Cu3CdZn2O6 (P3m1) / LDA (remark: doubtful: it includes the strain energy of another functional's geometry) / formation energy: -1.01 eV atom⁻¹